Calculated properties

## Pb5Se5Te (C2/m)
DFT-HSE06 results
calculated electronic band gap: 0.00 eV

## Co5Mn3 (Pmm2), +3% isotropic strain within the (001) plane
DFT-PBEsol results
remark: doubtful
total energy per atom referenced to zero strain: 30.10 meV/atom

## AgGaZr (P6_3/mmc), cell parameters taken from ZrCuGa
DFT-HSE06 results
calculated electronic band gap: 0.00 eV

## Fe4CoNi15 (P4/mmm), -1% uniaxial strain along [110]
DFT-PBEsol results
net magnetization: 1.13 μB/atom

## K2PdHg2Cl8 (C2/m)
GLLB-SC results
hole conductivity effective mass (directional harmonic mean): 3.044 m₀

## ordered In0.2Ga0.2Al0.6Sb (Cm), +0.8% isotropic strain within the (001) plane
DFT-HSE06 results
calculated minimum vertical band gap: 1.294 eV

## GeSb2S4 (R3m)
r2SCAN+rVV10 results
remark: doubtful: the gap is so narrow that the bands may be inverted
electron band mass: 0.28 m₀

## Bi3CuMn5 (P6_3/mcm)
DFT-PBE results
enthalpy of formation: 0.42 eV/atom

## BiMoN3 (Ama2), +2% uniaxial deformation along [100]
DFT-HSE06 results
V/N: 15.5 Å^3/atom

## AlAu2BaSn (P4/nmm)
AM05 results
density of states within about 0.2 eV of the Fermi energy: 0.555 states/eV per atom

## C10H6Ga2F4N4 (C2/m), -1.5% uniaxial strain along [001]
r2SCAN+D3(BJ) results
calculated minimum vertical band gap: 4.110 eV

## Co2MnPb (Fm-3m), -0.75% uniaxial deformation along [001]
MS-B86bl results
V/N: 14.0 Å^3/atom